First-principles data

DD-PBE0 on HSE06 geometries predicts that Al on Zr's site next to C on O's site in monoclinic ZrO2 in P21/c (charge +2, spin 1/2, on the O site with 3 Zr at a mean 2.09 Å, about C1 symmetry, nucleus: Zr with 6 O at 2.02 to 2.29 Å and 1 C at 2.63 Å, 2.63 Å from the atom with the most spin) has a ⁹¹Zr nuclear quadrupole coupling constant (NQCC) of 51.7 MHz and a net spin within the atom's Voronoi cell of 0.120 electrons. r2SCAN on HSE06 geometries gives the Ta(Hf)–C(O) pair in HZO in Pc (polar orthorhombic phase, Hf and Zr in alternate (001) planes, charge 0, spin 1/2, on the O site with 2 Hf and 1 Zr at a mean 2.11 Å, about C1 symmetry, nucleus: Zr with 6 O at 2.04 to 2.30 Å and 1 C at 2.26 Å, 2.26 Å from the atom with the most spin) (remark: not checked against measurements; this charge is never the stable one; the sign means little, as η is near 1) a ⁹¹Zr nuclear quadrupole coupling constant (NQCC) of 15.2 MHz. r2SCAN on HSE06 geometries predicts that the Zr(Hf)–Sc(Hf) pair in monoclinic hafnia (charge 0, spin 1/2, about C1 symmetry, nucleus: Zr with 7 O at 2.02 to 2.28 Å, part of the defect, 3.77 Å from the atom with the most spin) has a ⁹¹Zr nuclear quadrupole coupling constant (NQCC) of -23.3 MHz and a net spin within the atom's Voronoi cell of -0.002 electrons. PBEsol on HSE06 geometries predicts that the Hᵢ–Zr(Al) pair in aluminum nitride (charge -1, spin 1/2, about Cs symmetry, nucleus: Zr with 1 H at 1.85 Å and 5 N at 2.09 to 2.81 Å, part of the defect and with the most spin) (remark: not checked against measurements) has a ⁹¹Zr nuclear quadrupole coupling constant (NQCC) of 61.6 MHz. HSE predicts that the Zr(Al)–Si(Al) pair in alpha-aluminum oxide (charge -1, spin 1/2, about C1 symmetry, nucleus: Zr with 6 O at 2.10 to 2.23 Å, part of the defect and with the most spin) (remark: not checked against measurements; this charge is never the stable one) has a ⁹¹Zr nuclear quadrupole coupling constant (NQCC) of 28.9 MHz and a nuclear quadrupole coupling asymmetry η of 0.65.